First-principles data

Formula; Symmetry; System; Method; ⟨d_NN⟩ [Å]; Average nearest-neighbor distance at the 3-coordinate Zn site [Å]
ZnHgS2; P21/m; on the lattice of CdHgS2; r2SCAN+rVV10; 2.342; 2.332